Compound & Space group & Functional & Remark & ΔE$_{mix}$ vs. I4/mmm Rb$_{2}$MgI$_{4}$ and I4/mmm Rb$_{2}$MgCl$_{4}$ [meV per atom] \\
\hline
Rb$_{2}$MgICl$_{3}$ & Immm, No. 71 & LDA & doubtful: the cell and its end members may not have kept one structure & 81.83 \\